{"compound": "Ti4V(PO4)6", "space_group": "R-3", "method": "r2SCAN+U", "principal component of the electric field gradient at the vanadium site [×10²¹ V/m²]": -1.13, "EFG asymmetry parameter η at the V site": 0.00, "absolute value of eQV_zz/h at the vanadium nucleus [MHz]": 1.42, "maximum vanadium nuclear quadrupole resonance (NQR) frequency [MHz]": 0.305, "principal component of the electric field gradient at the phosphorus site [×10²¹ V/m²]": -1.68, "EFG asymmetry parameter η at the P site": 0.57}
{"compound": "full-Heusler Mn2VSi", "method": "r²SCAN", "average Bader volume per Mn atom [Å³]": 11.3, "average Bader volume per V atom [Å³]": 9.1, "average Bader volume per Si atom [Å³]": 12.9}
{"compound": "double perovskite Sr2YIrO6", "space_group": "P21/c", "method": "HSE", "electron effective mass m* [m_e]": 1.00}
{"compound": "La2Ni4Si3P", "space_group": "P4mm", "method": "r²SCAN", "interband ε2 averaged over 800–2500 nm": 21}